Simulation summary

With r²SCAN+rVV10, we obtain for InMe3 adsorbed on Ge(100)-(2×1), with one SH and one H on each dimer, and every SH on the same side of the row (non-dissociative adsorption, θ = 0.78 nm⁻²) (remark: at best metastable, as a reacted form is lower in r2SCAN+rVV10) a length of the shortest adsorbate-to-surface In-S bond of 2.86 Å and a maximum adsorption-induced In–C bond length change of 0.023 Å.